1. free-standing (101) slab of tetragonal (P42/nmc) Hf₀.₅Zr₀.₅O₂ with 6 cation layers, indexing cell 3.6 × 3.6 × 5.2 Å, Hf–Zr alternating-plane order, bare faces, 2 In-for-Hf and 1 O vacancy per 45 Å² cell, dopants in the surface cation layer: one-shot HSE06 on r2SCAN+rVV10 orbitals and geometries (remark: not checked against measurements; includes the doped film's leaving its phase) solution energy (taking up bixbyite In2O3 and giving off monoclinic HfO2) -0.471 eV per In
2. a free-standing (100) film of 6 cation layers cut from polar orthorhombic (Pca21) HfO2, polar axis c, 1×2 cell, bare, doped with 2 In for Hf and 1 O vacancy per 51 Å² cell, dopants in the second cation layer: one-shot HSE06 on r2SCAN+rVV10 orbitals and geometries (remark: not checked against measurements) solution energy (taking up bixbyite In2O3 and giving off monoclinic HfO2) 0.722 eV per In
3. a free-standing (001) film of 6 cation layers cut from polar orthorhombic (Pca21) ZrO2, polar axis c, 1×2 cell, with 2 × (OH⁻ added on the positive face and H⁺ added on the negative face), doped with 2 In for Zr and 1 O vacancy per 53 Å² cell, dopants in the outermost cation layer at the polarization's positive face: LDA on r2SCAN+rVV10 geometries (remark: not checked against measurements; includes a lasting rearrangement of the host) solution energy (taking up bixbyite In2O3 and giving off monoclinic ZrO2) 0.074 eV per In